MnHfN2 (P3m1) by LDA+U, by the generalised Bloch theorem → spin-spiral wavelength λ (generalised Bloch theorem) 5.0 Å